DFT results

HSE06 hybrid DFT run on VMoB3 (Amm2), Amm2 order with 39% unlike pairs (remark: doubtful: it includes the strain energy of another functional's geometry) finished: energy of formation = -0.64 eV per atom
DFT (PBEsol) run on Rb3CrS4 (#217) finished: volume = 29.9 Å³ per atom
PET-OMAD-S+D3(BJ) (machine-learned potential) run on C6H4N2Se (#14) finished: lowest optical phonon at the zone centre (negative if imaginary) = 36.19 cm⁻¹
SevenNet-l3i5 (machine-learned potential) run on Al6AsN5 (#157) finished: volume = 12.2 Å³ per atom
PET-OMat-S (machine-learned potential) run on Sc4As3N (Pm-3m) finished: volume = 18.6 Å³ per atom
r2SCAN meta-GGA run on orthorhombic Cu2ZnSiSe4, at 2 GPa finished: longest distance from Zn to its first shell of neighbours = 2.472 Å, change in volume = -2.624 %
HSE06+D3(BJ) run on CH7Ga3O (P-1) finished: calculated band gap = 3.68 eV
DFT (PBEsol) run on ScRhCoSi2 (F222) (remark: doubtful: it relaxed to a cell whose proportions differ from the given one's by over 8%) finished: density of states within about 0.4 eV of the Fermi level = 0.503 states/eV per atom, energy relative to the I-4m2 order = -7.792 meV/atom
DFT (PBEsol) run on Y2CoNi4Si3 (#115) (remark: doubtful) finished: net moment = 0.21 μB per atom
MS-PBEl run on InAl3N3As (#8) finished: density of states within about 0.2 eV of the Fermi level = 0.173 states/eV per atom
DSH run on BiNbO4 (#13) finished: calculated band gap = 3.82 eV [experiment: BiNbO4 (phase not stated): band gap 2.6 eV]
r2SCAN meta-GGA run on Cs3MoO3H3 (#146), uniaxial strain ε = +2% along [1-100] finished: volume = 20.6 Å³ per atom